## Zn<sub>2</sub>SnO<sub>4</sub> (P4<sub>1</sub>22), interstitial K atom, using elemental reference phases for the atomic chemical potentials
r2SCAN with HSE06 band edges results
remark: a lower state may be missing; not checked against measurements
formation energy with the Fermi level at midgap: 0.93 eV
thermodynamically stable charge state at E<sub>F</sub> = E<sub>VBM</sub> + E<sub>g</sub>/2: 1 e

## rhombohedral Sb<sub>2</sub>Te<sub>3</sub>, interstitial Mg atom, using elemental reference phases for the atomic chemical potentials
rev-vdW-DF2 with HSE06 band edges results
remark: an unsure finite-size correction; a lower state may be missing; not checked against measurements
formation energy with the Fermi level at midgap: -0.46 eV
thermodynamically stable charge state at E<sub>F</sub> = E<sub>VBM</sub> + E<sub>g</sub>/2: 2 e

## Al<sub>7</sub>BN<sub>8</sub> (Cm), Na incorporated on the B sublattice, ordered alloy, chemical potentials referenced to the elemental phases
rev-vdW-DF2 with HSE06 band edges results
remark: not converged with the cell's size; not checked against measurements
formation energy with the Fermi level at midgap: 1.83 eV
thermodynamically stable charge state at E<sub>F</sub> = E<sub>VBM</sub> + E<sub>g</sub>/2: -2 e

## rutile (TiO<sub>2</sub>), B incorporated on the O sublattice, using elemental reference phases for the atomic chemical potentials
r2SCAN with HSE06 band edges results
remark: an unsure finite-size correction; not checked against measurements
formation energy with the Fermi level at midgap: -2.30 eV
thermodynamically stable charge state at E<sub>F</sub> = E<sub>VBM</sub> + E<sub>g</sub>/2: 5 e

## tetragonal PbTiO<sub>3</sub>, interstitial Zn atom, using elemental reference phases for the atomic chemical potentials
rev-vdW-DF2 with HSE06 band edges results
remark: a lower state may be missing; not checked against measurements
formation energy with the Fermi level at midgap: 1.33 eV
thermodynamically stable charge state at E<sub>F</sub> = E<sub>VBM</sub> + E<sub>g</sub>/2: 2 e

## alpha-Si<sub>3</sub>N<sub>4</sub>, interstitial As atom, using elemental reference phases for the atomic chemical potentials
r2SCAN with HSE06 band edges results
remark: a lower state may be missing; not checked against measurements
formation energy with the Fermi level at midgap: 5.73 eV
thermodynamically stable charge state at E<sub>F</sub> = E<sub>VBM</sub> + E<sub>g</sub>/2: 0.00 e

## 2H-MoSe<sub>2</sub>, interstitial Mg atom, using elemental reference phases for the atomic chemical potentials
r2SCAN+rVV10 with HSE06 band edges results
remark: a lower state may be missing; not checked against measurements
formation energy with the Fermi level at midgap: 0.21 eV
thermodynamically stable charge state at E<sub>F</sub> = E<sub>VBM</sub> + E<sub>g</sub>/2: 2 e

## YAl3N4 (Cm), Mo on Al's site, an ordered alloy, on the 2a site with 4 N neighbours at a mean 1.95 Å, with the pure elements as reservoirs
rev-vdW-DF2 with HSE06 band edges results
remark: not checked against measurements
formation energy with the Fermi level at midgap: 2.95 eV
thermodynamically stable charge state at E<sub>F</sub> = E<sub>VBM</sub> + E<sub>g</sub>/2: 2 e

## alpha-quartz SiO2 (P3221), Hf on Si's site, with the pure elements as reservoirs
rev-vdW-DF2 with HSE06 band edges results
remark: not converged with the cell's size; not checked against measurements
formation energy with the Fermi level at midgap: -0.86 eV
thermodynamically stable charge state at E<sub>F</sub> = E<sub>VBM</sub> + E<sub>g</sub>/2: 0.00 e

## CuAu-ordered GaAlAs<sub>2</sub> (P-4m2), Ti incorporated on the Ga sublattice, ordered alloy, chemical potentials referenced to the elemental phases
HSE06 results
remark: a hybrid suits this metal reservoir poorly; not checked against measurements
formation energy with the Fermi level at midgap: 0.29 eV
thermodynamically stable charge state at E<sub>F</sub> = E<sub>VBM</sub> + E<sub>g</sub>/2: 0.00 e
formation energy E<sub>f</sub> of the defect with charge +1 for a Fermi level at the top of the valence band: -0.16 eV
formation energy E<sub>f</sub> of the defect with charge 0 for a Fermi level at the top of the valence band: 0.29 eV
formation energy E<sub>f</sub> of the defect with charge -1 for a Fermi level at the top of the valence band: 1.73 eV

## bixbyite In<sub>2</sub>O<sub>3</sub>, Al incorporated on the In sublattice, at the 8a Wyckoff position, CN = 6 (O), d<sub>avg</sub> = 2.18 Å, Δμ<sub>i</sub> = 0 for all exchanged species, referenced to the pure elements
rev-vdW-DF2 with HSE06 band edges results
remark: not checked against measurements
formation energy with the Fermi level at midgap: -3.22 eV
thermodynamically stable charge state at E<sub>F</sub> = E<sub>VBM</sub> + E<sub>g</sub>/2: 0.00 e

## fluorite CeO<sub>2</sub>, Sc incorporated on the Ce sublattice, using elemental reference phases for the atomic chemical potentials
HSE06 results
remark: a hybrid suits this metal reservoir poorly; not checked against measurements
formation energy with the Fermi level at midgap: 3.05 eV
thermodynamically stable charge state at E<sub>F</sub> = E<sub>VBM</sub> + E<sub>g</sub>/2: -1 e
formation energy E<sub>f</sub> of the defect with charge +2 for a Fermi level at the top of the valence band: 0.72 eV
formation energy E<sub>f</sub> of the defect with charge +1 for a Fermi level at the top of the valence band: 1.79 eV
formation energy E<sub>f</sub> of the defect with charge -1 for a Fermi level at the top of the valence band: 4.86 eV